Calculated properties

r2SCAN meta-GGA predicts that LiSr2ReO6 (space group R-3, #148) has a density ρ of 6.33 g/cc and an E_coh per atom of 5.55 eV atom⁻¹.

r2SCAN meta-GGA gives ThNbN3 (space group Pm-3m) a density ρ of 9.20 g/cc and an E_coh per atom of 6.69 eV atom⁻¹.

r2SCAN meta-GGA predicts that CaY5As4 (space group P-3m1, #164) has a density ρ of 4.60 g/cc, a formation energy ΔEcp relative to the most competing phases of 49 meV atom⁻¹, an E_coh per atom of 4.82 eV atom⁻¹ and a total DOS at the Fermi energy of 0.35 per eV per atom.

r2SCAN meta-GGA predicts that BiF (space group P-3m1) has a density ρ of 8.55 g/cc, a formation energy ΔEcp relative to the most competing phases of 134 meV atom⁻¹ and an E_coh per atom of 3.19 eV atom⁻¹.

r2SCAN meta-GGA gives Ag4TeSeS6 (space group Cm, #8) a density ρ of 4.94 g/cc and an E_coh per atom of 2.86 eV atom⁻¹.

r2SCAN meta-GGA gives Ta3N4 (space group Pm-3m) a density ρ of 12.73 g/cc, a formation energy ΔEcp relative to the most competing phases of 162 meV atom⁻¹, an E_coh per atom of 7.29 eV atom⁻¹ and a total DOS at the Fermi energy of 0.20 per eV per atom.

DFT (PBE) predicts that BaCaGe (space group P63/mmc) has a density ρ of 4.07 g/cc, a formation energy ΔEcp relative to the most competing phases of 108 meV atom⁻¹, an E_coh per atom of 3.00 eV atom⁻¹ and a total DOS at the Fermi energy of 0.07 per eV per atom.

rev-vdW-DF2 predicts that CaCl2-type PtO2 has a density ρ of 11.56 g/cc. Measurements on PtO2 (phase not stated) find a density of 10200 kg/m³, or 10.2 g/cm³ (298 K).

r2SCAN meta-GGA predicts that PdPb2 (space group Fm-3m, #225) has a density ρ of 11.28 g/cc, a formation energy ΔEcp relative to the most competing phases of 17 meV atom⁻¹, an E_coh per atom of 3.45 eV atom⁻¹ and a total DOS at the Fermi energy of 0.46 per eV per atom.

r2SCAN+rVV10 gives CaBe2Si2 (space group I4/mmm) a density ρ of 2.53 g/cc, an E_coh per atom of 4.20 eV atom⁻¹ and a total DOS at the Fermi energy of 0.187 per eV per atom.

r2SCAN meta-GGA predicts that K2TlAgF6 (space group R3, #146) has a density ρ of 4.58 g/cc, a formation energy ΔEcp relative to the most competing phases of 47 meV atom⁻¹ and an E_coh per atom of 3.45 eV atom⁻¹.

r2SCAN meta-GGA gives NaOCN (space group R3m) a density ρ of 1.89 g/cc and a formation energy ΔEcp relative to the most competing phases of 15 meV atom⁻¹. Measurements on it find a density of 1.937 g/cm³ (F5_1 type).